With DFT-r2SCAN, we obtain for an O atom (of a hydroxyl; neighbours Ga at 1.94 Å (which has 4 O), Zn at 2.08 Å (4 O), Zn at 2.11 Å (4 O); H at 0.986 Å; 0.99 Å from the defect) at interstitial H (charge +1; as a hydroxyl; nearest metals Zn at 2.5 Å, Ga at 2.5 Å, Zn at 2.5 Å, Ga at 2.7 Å and Zn at 3.0 Å) in amorphous InGaZnO4 of low density (5.53 g/cm³) (remark: such values missed their lab check; a learned potential made the glass) a nuclear quadrupole coupling constant C_Q of ¹⁷O of -5.34 MHz and a quadrupolar asymmetry parameter η$_{Q}$ of 0.60.